DFT results

Formula & Space group & Case & Functional & Result \\
\hline
Fe$_9$PtPdNi & Pm, monoclinic & neutral Fe vacancy (next to 8 Fe, 2 Ni and 2 Pt), 24-atom cell, from the pure elements & PBEsol & defect formation enthalpy ΔH$_f$ 1.66 eV \\
In2AlP3 & Cmc21 & (110) surface, 11.9 Å film & r2SCAN & E$_{vac}$ − E$_{CBM}$ 3.65 eV \\